DFT results

1. tetragonal CrZrHfN$_3$ (I4mm, tetragonal): WC magnetic moment 0.41 μB/atom
2. KLi7Ni2O6 (C2/m): PBE+U magnetic moment 0.00 μB/atom